## K3Ca2MnBi3 in P4/nmm
r²SCAN results
theoretical electronic band gap: 0.9 eV

## rhombohedral Ra2MgUO6 in #166
HSE results
theoretical electronic band gap: 3.8 eV

## orthorhombic KCdF3 in #62
HSE results
theoretical electronic band gap: 5.4 eV

## LuTa4B5 in Cmcm
GGA-PBE results
theoretical electronic band gap: 0.0 eV